First-principles data

## tetragonal silver tantalate, (100) surface plane, 5.5 Å thick film
r²SCAN+rVV10 results
electron affinity: 3.52 eV

## ZrCoSi (P4/nmm)
DFT-PBEsol results
remark: without LO-TO splitting
highest-frequency Γ mode without LO–TO splitting: 407 cm⁻¹